Computed values

DFT (r2SCAN) predicts that Hf-doped Rh Σ5 (210)[001] symmetric tilt grain boundary (fcc) (1 solute atom per 0.81 nm²) (remark: this method missed its lab check) has a segregation energy from a substitutional site in bulk Rh (negative if bound) (most stable site) of -0.46 eV.